Calculated properties

G₀W₀@r2SCAN gives pyrochlore Ce$_{2}$Nd$_{2}$O$_{7}$ (remark: 4f levels left out) a calculated difference between the direct and fundamental G0W0 band gaps without excitonic effects of 0.14 eV.